Computed values

tetragonal BaLa$_{8}$Ir$_{5}$ (I4/m) by r²SCAN, intrinsic part, bands filled at 300 K → r2SCAN SHC 224 ħ/e S/cm, unconventional spin Hall conductivity (r²SCAN, spin polarisation along the spin flow) 94 ħ/e S/cm
tetragonal NbPd$_{6}$In (P4/mmm) by r²SCAN, intrinsic part, bands filled at 300 K → r2SCAN SHC 185 ħ/e S/cm
tetragonal Zr$_{2}$SiAs$_{3}$ (P$\bar{4}$m2) by r²SCAN, intrinsic part, bands filled at 300 K → r2SCAN SHC -162 ħ/e S/cm
hexagonal Y$_{10}$Ge$_{3}$Bi$_{3}$ (P$\bar{6}$2m) by r²SCAN, intrinsic part, bands filled at 300 K → r2SCAN SHC -88 ħ/e S/cm
rhombohedral Sb$_{8}$Te$_{3}$ (R$\bar{3}$m) by r²SCAN, intrinsic part, bands filled at 300 K → r2SCAN SHC 389 ħ/e S/cm, unconventional spin Hall conductivity (r²SCAN, spin polarisation along the spin flow) 216 ħ/e S/cm
AuInTe2 (R-3m) by r²SCAN, intrinsic part, bands filled at 300 K → r2SCAN SHC 41 ħ/e S/cm, unconventional spin Hall conductivity (r²SCAN, spin polarisation along the spin flow) 83 ħ/e S/cm
HgZnPb2Sb4 (I-4) by r²SCAN, intrinsic part, bands filled at 300 K → r2SCAN SHC 163 ħ/e S/cm, unconventional spin Hall conductivity (r²SCAN, spin polarisation along the spin flow) 96 ħ/e S/cm
Hf2CuSi2 (P4/mbm) by r²SCAN, intrinsic part, bands filled at 300 K → r2SCAN SHC -591 ħ/e S/cm, unconventional spin Hall conductivity (r²SCAN, spin polarisation along the spin flow) 42 ħ/e S/cm